crystal & symmetry & theory & N(E_F) with SOC [per eV per atom] \\
\hline
La5AuSe4 & Immm & r²SCAN+rVV10 & 0.65 \\
Y6Ag5Sn & Immm & r2SCAN & 0.60 \\